First-principles data

Calculations on a CsGaSCl2(100) slab (Immm) with r2SCAN meta-GGA yield a specific surface energy of 0.1 J/m2.